## bare α-Al2O3 (0001) substrate, W atom (in Cl2OW; bonded to O and 2 Cl, and to 2 O of the surface) of reacted WOCl4 (split into Cl2OW (on Al and O) and 2 × Cl (on Al)), 0.73 nm⁻² coverage
PBEsol ΔSCF on r²SCAN+rVV10 geometries results
remark: its lab check passed, but had no case like this; its calibration, in a metal, may not carry over; other products may be lower; less sure, as electrons probably drifted into a level that the hole pulls down; less sure for a transition metal in a compound
W 4f7/2 BE (vs. E_vac of the adsorbate-free surface, one-point calibration to experiment): 40.32 eV

## adsorbate-free W(110), surface W atom (bonded to 10 W, and to F of the adsorbate; 0.1 Å above the adsorbate-free surface's top heavy atom; one of 4 alike) beside reacted CF3 (split into CF (on W) and 2 × F (on W)), 0.88 nm⁻² coverage
PBEsol ΔSCF on r²SCAN+rVV10 geometries results
remark: its lab check passed, but had no case like this; other products may be lower
BE(W 4f7/2) relative to the Fermi edge with single-line experimental calibration: 31.41 eV
W 4f7/2 BE shift from the substrate signal: 0.02 eV